Calculated properties

| Crystal | Case | Theory | Remark | F 1s CLS relative to the F atom bonded to C in gas-phase C4F6, d(F–C) 1.35 Å [eV] |
|---|---|---|---|---|
| fluorinated monoclinic HfO2(001), with 7.6 bridging F per nm² | F atom (in C4F5; bonded to C, and to Hf of the surface) of reacted hexafluorobutadiene (split into C4F5 (on Hf and O) and F (on Hf)), coverage 0.95 per nm² | HSE06 ΔSCF on r2SCAN+rVV10 geometries | not checked against measurements; one of several forms of this termination; the surface is metastable, as it has a lower form; other products may be lower | -0.24 |